β-Ga2O3 (C2/m) with Ce on 8.33% of the Ga sites (3.2×10²¹ cm⁻³) (periodic array of neutral dopants, site beside 6 O, at the undoped r2SCAN lattice, no spin-orbit coupling) was studied in LAK on r²SCAN geometries (remark: not checked against measurements; dopant states pin the Fermi level, so the carrier count is an estimate; the valence band edge is ill-defined), where its shift on doping of the lowest level into which the valence band edge splits (minority spin) equals -0.089 eV, its spectral weight of the lowest level into which the valence band edge splits (minority spin) equals 51 %, its shift on doping of the second-lowest level into which the valence band edge splits (minority spin) equals -0.045 eV and its spectral weight of the second-lowest level into which the valence band edge splits (minority spin) equals 27 %.
Within r²SCAN, the P63mc phase of ZnO incorporating 2.6×10²¹ Se atoms per cm³ in place of 6.25% of its O atoms (neutral dopants in a periodic supercell, undoped r2SCAN lattice parameters, without SOC) (remark: not checked against measurements; the valence band edge is ill-defined) is found to have a shift on doping of the lowest level into which the valence band edge splits of -0.095 eV, a spectral weight of the lowest level into which the valence band edge splits of 53 %, a shift on doping of the second-lowest level into which the valence band edge splits of 0.662 eV and a spectral weight of the second-lowest level into which the valence band edge splits of 30 %.
Within r²SCAN, C-substituted InP (F-43m, In-site dopant fraction 6.25%, dopant concentration 1.2×10²¹ cm⁻³) (periodic array of neutral dopants, at the undoped r2SCAN+rVV10 lattice, site symmetry 3m, no spin-orbit coupling) (remark: not checked against measurements; another form is close in energy, and other methods may prefer it) is found to have a shift on doping of the lowest level into which the valence band edge splits (minority spin) of -0.054 eV, a spectral weight of the lowest level into which the valence band edge splits (minority spin) of 55 %, a shift on doping of the second-lowest level into which the valence band edge splits (minority spin) of 0.134 eV, a spectral weight of the second-lowest level into which the valence band edge splits (minority spin) of 16 %, a shift on doping of the third-lowest level into which the valence band edge splits (minority spin) of 1.207 eV and a spectral weight of the third-lowest level into which the valence band edge splits (minority spin) of 9 %.
Bi-doped 4H-SiC (P6₃mc, 3.0×10²¹ cm⁻³, 6.25% of C sites substituted) (dopants: neutral and periodic, site: hexagonal, neighbors: 4 Si, lattice: undoped r2SCAN, site symmetry: 3m, SOC: off) was studied in HSE06 on r²SCAN geometries (remark: not checked against measurements; another form is close in energy, and other methods may prefer it; the valence band edge is ill-defined), where its shift on doping of the lowest level into which the valence band edge splits (majority spin) equals -0.401 eV, its spectral weight of the lowest level into which the valence band edge splits (majority spin) equals 67 %, its shift on doping of the second-lowest level into which the valence band edge splits (majority spin) equals 2.373 eV and its spectral weight of the second-lowest level into which the valence band edge splits (majority spin) equals 20 %.
Within HSE06 on r²SCAN geometries, the 4H polytype of SiC (P6₃mc) in which aluminum occupies 1.56% of the carbon sites (7.6×10²⁰ dopants per cm³) (dopants: neutral and periodic, site: hexagonal, neighbors: 4 Si, lattice: undoped r2SCAN, site symmetry: 3m, SOC: off) (remark: not checked against measurements; another form is close in energy, and other methods may prefer it) is found to have a shift on doping of the lowest level into which the valence band edge splits (majority spin) of -0.132 eV, a spectral weight of the lowest level into which the valence band edge splits (majority spin) of 81 %, a shift on doping of the second-lowest level into which the valence band edge splits (majority spin) of 1.099 eV and a spectral weight of the second-lowest level into which the valence band edge splits (majority spin) of 14 %.
indium-doped Si3Ge (P-4m2) containing 7.5×10²⁰ cm⁻³ of substitutional In_Ge (6.25% of that sublattice) (periodically doped ordered alloy, neutral impurities, r2SCAN cell parameters from before doping, excluding SOC) was studied in TASK on r²SCAN geometries (remark: not checked against measurements), where its shift on doping of the lowest level into which the valence band edge splits equals -0.971 eV, its spectral weight of the lowest level into which the valence band edge splits equals 7 %, its shift on doping of the second-lowest level into which the valence band edge splits equals 0.171 eV and its spectral weight of the second-lowest level into which the valence band edge splits equals 91 %.
In2O3 (Ia-3) at a substitutional W doping level of 1.9×10²¹/cm³ (6.25% of In positions) (uncharged dopants in a regular array, each next to 6 oxygen atoms, r2SCAN lattice as before doping, point symmetry 2 at the dopant, SOC ignored) was studied in HSE06 on r²SCAN geometries (remark: not checked against measurements; another form is close in energy, and other methods may prefer it), where its shift on doping of the lowest level into which the valence band edge splits (majority spin) equals -0.184 eV, its spectral weight of the lowest level into which the valence band edge splits (majority spin) equals 41 %, its shift on doping of the second-lowest level into which the valence band edge splits (majority spin) equals -0.083 eV and its spectral weight of the second-lowest level into which the valence band edge splits (majority spin) equals 45 %.
Within HSE06 on r²SCAN geometries, indium-doped Si3Ge (P-4m2) containing 7.5×10²⁰ cm⁻³ of substitutional In_Si (2.08% of that sublattice) (ordered alloy, periodic array of neutral dopants, site beside 2 Si and 2 Ge, at the undoped r2SCAN lattice, site symmetry mm2, no spin-orbit coupling) (remark: not checked against measurements; another form is close in energy, and other methods may prefer it) is found to have a shift on doping of the lowest level into which the valence band edge splits of 0.170 eV, a spectral weight of the lowest level into which the valence band edge splits of 46 %, a shift on doping of the second-lowest level into which the valence band edge splits of 0.231 eV and a spectral weight of the second-lowest level into which the valence band edge splits of 43 %.
Within LAK on r²SCAN geometries, the P63mc phase of ZnO incorporating 2.6×10²¹ Nb atoms per cm³ in place of 6.25% of its Zn atoms (neutral dopants in a periodic supercell, undoped r2SCAN lattice parameters, without SOC) (remark: not checked against measurements) is found to have a shift on doping of the lowest level into which the valence band edge splits (majority spin) of -0.556 eV, a spectral weight of the lowest level into which the valence band edge splits (majority spin) of 8 %, a shift on doping of the second-lowest level into which the valence band edge splits (majority spin) of -0.013 eV and a spectral weight of the second-lowest level into which the valence band edge splits (majority spin) of 72 %.
heavily doped InAs (F-43m) with 3.7% substitution of As by Ge ([Ge] = 6.6×10²⁰ cm⁻³) (ordered neutral dopants, r2SCAN+rVV10 lattice parameters of the pristine host, spin-orbit coupling neglected) was studied in TASK on r²SCAN geometries (remark: not checked against measurements), where its shift on doping of the lowest level into which the valence band edge splits equals -0.456 eV, its spectral weight of the lowest level into which the valence band edge splits equals 11 %, its shift on doping of the second-lowest level into which the valence band edge splits equals 0.159 eV and its spectral weight of the second-lowest level into which the valence band edge splits equals 88 %.
3C-SiC (F-43m) with Ge on 3.12% of the C sites (1.5×10²¹ cm⁻³) (periodic array of neutral dopants, at the undoped r2SCAN lattice, no spin-orbit coupling) was studied in TASK on r²SCAN geometries (remark: not checked against measurements; the valence band edge is ill-defined), where its shift on doping of the lowest level into which the valence band edge splits equals -0.429 eV, its spectral weight of the lowest level into which the valence band edge splits equals 48 %, its shift on doping of the second-lowest level into which the valence band edge splits equals 0.533 eV and its spectral weight of the second-lowest level into which the valence band edge splits equals 50 %.
a 3C-SiC crystal (F-43m) with 1.8×10²¹ gallium atoms per cubic centimeter incorporated on 3.7% of its silicon sites (neutral dopants in a periodic supercell, undoped r2SCAN lattice parameters, without SOC) was studied in HSE06 on r²SCAN geometries (remark: not checked against measurements), where its shift on doping of the lowest level into which the valence band edge splits (minority spin) equals -0.390 eV, its spectral weight of the lowest level into which the valence band edge splits (minority spin) equals 25 %, its shift on doping of the second-lowest level into which the valence band edge splits (minority spin) equals 0.312 eV and its spectral weight of the second-lowest level into which the valence band edge splits (minority spin) equals 73 %.